Si–O bond cleavage in Si(OSiH3)2(OH)-OSiH3 (a cluster model of SiO2) by aqueous F⁻ in the presence of NH4⁺ (3 more waters included explicitly, 1 mol dm⁻³ etchant with its components already associated, proceeds associatively) was studied in PBE0-D3(BJ)/SMD//B3LYP-D4 (remark: this method missed its lab check; the change with temperature is unreliable), where its log10 k (Eyring, per bond, k in s⁻¹, 80 °C, 1 M preassociated etchant) equals 0.6.
Within r²SCAN-D4/SMD//B3LYP-D4, cleavage of the Si–O bond in Si(CH3)2(OH)-OH, a molecular model of low-k organosilicate glass, by aqueous HF + H3O⁺ (3 additional explicit water molecules, 1 M preassociated etchant, direct pathway without adduct formation) (remark: this method missed its lab check; the change with temperature is unreliable) is found to have a log10 k (Eyring, per bond, k in s⁻¹, 80 °C, 1 M preassociated etchant) of 3.0.
Si–O bond cleavage in SiF3-OAs(OH)2 (a cluster model of As-doped oxide) by aqueous HF (microsolvated by 3 extra waters, 1 mol/L etchant, associative route) was studied in r²SCAN-D4/SMD//B3LYP-D4 (remark: this method missed its lab check; the change with temperature is unreliable), where its log10(k_Eyring/s⁻¹) per bond at 80 °C with 1 mol/L etchant equals 6.2.
the aqueous-phase oxidation of GeH2(OH)-SnH3 (a model cluster for GeSn) with H2O2 at the Ge-Sn bond (concerted oxidation with 3 additional explicit waters, etchant concentration 1 mol L⁻¹) was studied in r²SCAN-D4/SMD//B3LYP-D4 (remark: this method missed its lab check; the change with temperature is unreliable; B3LYP-D4 and ωB97M-V disagree, so the saddle may be misplaced), where its log10(k_Eyring/s⁻¹) per bond at 80 °C with 1 mol/L etchant equals -0.7.
Within PBE0-D3(BJ)/SMD//B3LYP-D4, the aqueous cleavage of the Si-Si bond of SiH2(OH)-Si(OH)3 (a cluster model of silicon) by water (3 further explicit waters, in pure water, associative path) (remark: this method missed its lab check; the change with temperature is unreliable) is found to have a lg(k/s⁻¹) per bond from Eyring theory in pure H2O at 80 °C of -5.0 and a lg(k/s⁻¹) per bond from Eyring theory in pure H2O at 160 °C of -3.5.
Within PBE0-D3(BJ)/SMD//B3LYP-D4, the aqueous cleavage of the Si-N bond of Si(OPO(OH)2)(OH)2-NHSiH3 (a cluster model of nitride in phosphoric acid) by HF2⁻ (microsolvated by 3 extra waters, 1 mol/L etchant, associative route) (remark: this method missed its lab check; the change with temperature is unreliable; ωB97M-V's Si-N barriers are far below those from measured etch rates) is found to have a log10(k_Eyring/s⁻¹) per bond at 80 °C with 1 mol/L etchant of 8.2.
the aqueous cleavage of the Si-N bond of Si(NH2)2F-NHSiH3 (a cluster model of silicon nitride) by HF2⁻ (6 further explicit waters, etchant at 1 mol/L, associative path) was studied in r²SCAN-D4/SMD//B3LYP-D4 (remark: this method missed its lab check; the change with temperature is unreliable; probably overstates the barrier, as another protonated group would leave first; ωB97M-V's Si-N barriers are far below those from measured etch rates), where its log10(k_Eyring/s⁻¹) per bond at 80 °C with 1 mol/L etchant equals 5.8.
Si-N bond breaking by 2 HF (aqueous, Si3N4 cluster model SiF3-N(SiH3)2) (3 more waters included explicitly, 1 mol dm⁻³ etchant with its components already associated, proceeds associatively) was studied in ωB97M-V/C-PCM//B3LYP-D4 (remark: this method missed its lab check; the change with temperature is unreliable; ωB97M-V's Si-N barriers are far below those from measured etch rates), where its log10 k (Eyring, per bond, k in s⁻¹, 80 °C, 1 M preassociated etchant) equals 3.6.